First-principles data

HfGa₂ (Imma, #74) / r²SCAN / heat of formation: -0.5 eV per atom
NaNbO₂ (P6̄m2, #187) / r²SCAN / heat of formation: -2.5 eV per atom
Cs₂KSb (P6₃/mmc, #194) / r2SCAN+rVV10 / heat of formation: -0.6 eV per atom
ThPt₂Al₂ (I4/mmm, #139) / PBE / heat of formation: -1.1 eV per atom
Th₂SiN₄ (Fddd, #70) / r²SCAN / heat of formation: -1.6 eV per atom
BaPb₂Cl₃F₃ (P6̄2m, #189) / HSE06 / heat of formation: -2.3 eV per atom
LiGeI₃ (R3c, #161) / r2SCAN+rVV10 / heat of formation: -0.7 eV per atom
ZrCu₂Be₃ (R3m, #160) / r²SCAN / heat of formation: -0.1 eV per atom
ScTi₄CN₄ (R3̄m, #166) / r²SCAN / heat of formation: -1.8 eV per atom
YInTe3 (P3m1) / optB86b-vdW / heat of formation: -0.8 eV per atom
Ba₂PbBrCl₅ (Cm, #8) / r²SCAN / heat of formation: -2.4 eV per atom
KCuOF2 (P4/mmm) / r²SCAN / heat of formation: -1.7 eV per atom
SrSnN2 (I-42d) / r2SCAN+rVV10 / heat of formation: -0.6 eV per atom
NiSbTe (P3m1) / PBE / heat of formation: -0.2 eV per atom
Hg₂Zn₃(CN)₄Cl₂ (Cm, #8) / r2SCAN+rVV10 / heat of formation: 0.0 eV per atom
Nb2O5 (Pmm2), no spin / r²SCAN / heat of formation: -2.8 eV per atom [measured: Nb2O5 (phase not stated): formation enthalpy = -462.96 kcal/mol, or -2.868 eV/atom (298 K)]
Na₁₃Mg₄(CO₃)₈Cl₅ (F23, #196) / r²SCAN / heat of formation: -2.0 eV per atom
Ca₂AgAl₃ (R3̄m, #166) / r²SCAN / heat of formation: -0.4 eV per atom
LiSeH (P4₁, #76) / r2SCAN+rVV10 / heat of formation: -0.7 eV per atom
La₂B₃N₃ (P6̄2m, #189) / r²SCAN / heat of formation: -0.8 eV per atom
BaPaNi₂P₂ (P3̄m1, #164) / r²SCAN / heat of formation: -1.1 eV per atom
AuTh2N2 (I4/mmm) / PBEsol / heat of formation: -1.4 eV per atom
HfTe₃ (P2₁/m, #11) / rev-vdW-DF2 / heat of formation: -0.6 eV per atom
Li2HgPb (P4/mmm) / r2SCAN+rVV10 / heat of formation: -0.3 eV per atom
LiBiS₂ (Fd3̄m, #227) / r2SCAN+D4 / heat of formation: -0.9 eV per atom
Zr₅Si₃N (P6₃/mcm, #193) / r²SCAN / heat of formation: -1.2 eV per atom
W2O3(BO3)2 (Pc) / r²SCAN / heat of formation: -2.4 eV per atom
Nb₅W (P3̄m1, #164) / r²SCAN / heat of formation: 0.0 eV per atom
Sr(N3)Cl (P21/m) / r2SCAN+rVV10 / heat of formation: -1.1 eV per atom
LiPtH (P4/mmm, #123) / r²SCAN / heat of formation: -0.5 eV per atom
CaRu2As2 (I4/mmm) / PBEsol / heat of formation: -0.7 eV per atom
CdZnP2S6 (R3) / r2SCAN+rVV10 / heat of formation: -0.5 eV per atom